When the Al(110)/AlF<sub>3</sub>(10-14) interface is calculated with r2SCAN+rVV10 with HSE06 band edges (remark: this method failed a lab check: a barrier's change between two metals on one substrate), the Schottky barrier height for electrons is 2.75 eV and the Schottky barrier height for holes is 8.00 eV. We ran HSE06 on interstitial H at the Pt(001)/GaN(0001) interface (1.42×10¹⁴ per cm²) (remark: the cell has a built-in field; a lone dopant may differ; an idealized interface; the same calculation in r2SCAN failed its lab check on Si and Ge) and found that its electron injection barrier at the contact is 2.02 eV and its SBH for holes is 1.18 eV. We ran r2SCAN with hybrid band edges on amorphous Ta0.7Zr0.3O2.35 on Ge (remark: a learned potential made the glass; this method failed its lab check) and found that its conduction band offset E<sub>c</sub>(Ta<sub>0.7</sub>Zr<sub>0.3</sub>O<sub>2.35</sub>) − E<sub>c</sub>(Ge) is 1.791 eV and its valence band offset E<sub>v</sub>(Ge) − E<sub>v</sub>(Ta<sub>0.7</sub>Zr<sub>0.3</sub>O<sub>2.35</sub>) is 3.133 eV. We ran r2SCAN+rVV10 with HSE06 band edges on the Pt(110)/Ge<sub>3</sub>N<sub>4</sub>(10-10) interface (remark: this method failed a lab check: a barrier's change between two metals on one substrate) and found that its Schottky barrier height for electrons is 2.03 eV and its Schottky barrier height for holes is 1.80 eV. We ran r2SCAN+rVV10 with HSE06 band edges on the RhTe(10-10)/Se(10-10) interface (remark: this method failed a lab check: a barrier's change between two metals on one substrate) and found that its Schottky barrier height for electrons is 0.85 eV and its Schottky barrier height for holes is 0.72 eV. When amorphous La0.6Hf0.4O1.7 on GaN is calculated with r2SCAN with hybrid band edges (remark: a learned potential made the glass; this method failed a lab check: barrier for electrons), the conduction band offset E<sub>c</sub>(La<sub>0.6</sub>Hf<sub>0.4</sub>O<sub>1.7</sub>) − E<sub>c</sub>(GaN) is 1.773 eV. We ran r2SCAN with HSE06 band edges on a PdCoO<sub>2</sub>/GaSb(110) Schottky junction (remark: this method failed a lab check: a barrier's change between two contacts on one III–V crystal; this method failed a lab check: a barrier's change between two nitrides or other such compounds on Si or Ge) and found that its Schottky barrier height for electrons is 0.60 eV and its Schottky barrier height for holes is -0.06 eV. When a Pd(111) contact to monolayer PtSe<sub>2</sub> is calculated with r2SCAN+rVV10 with HSE06 band edges (remark: this method failed a lab check: a barrier's change between two contacts, against spectra), the Schottky barrier height for electrons is 1.163 eV and the Schottky barrier height for holes is 0.578 eV. We ran r2SCAN+rVV10 with HSE06 band edges on Pt(111) on LaAlO3(11−20) (rhombohedral perovskite structure) and found that its Schottky barrier height for electrons is 2.44 eV. We ran r2SCAN with HSE06 band edges on Pt on Si(110) and found that its Schottky barrier height for electrons is 0.66 eV and its Schottky barrier height for holes is 0.46 eV. Experimentally, Pt on Si has a Schottky barrier for electrons of 0.87 eV (n-type) and a Schottky barrier for holes of 0.25 eV (p-type; thin platinum silicide layer forms at interface). We ran r2SCAN+rVV10 with HSE06 band edges on the Pd<sub>2</sub>Si(0001)/MgO<sub>2</sub>H<sub>2</sub>(0001) interface (remark: this method failed a lab check: a barrier's change between two metals on one substrate) and found that its Schottky barrier height for electrons is 4.40 eV and its Schottky barrier height for holes is 2.14 eV. When P63/mmc Pt2Si3(0001) on Pmc21 ScAlN2(010) [wurtzite (10-10)] is calculated with r2SCAN+rVV10 with HSE06 band edges (remark: this method failed a lab check: a barrier's change between two metals on one substrate), the Schottky barrier height for electrons is 1.29 eV and the Schottky barrier height for holes is 2.92 eV.